{"formula": "HfZrNi2", "sg": "Amm2", "xc": "r2SCAN meta-GGA", "mean Hf Bader volume [Å^3]": 14.7, "mean Zr Bader volume [Å^3]": 14.3, "mean Ni Bader volume [Å^3]": 18.0}
{"formula": "orthorhombic AgCu5La", "sg": "Pnma", "xc": "r2SCAN meta-GGA", "mean La Bader volume [Å^3]": 20.3, "mean Cu Bader volume [Å^3]": 14.0, "mean Ag Bader volume [Å^3]": 19.4}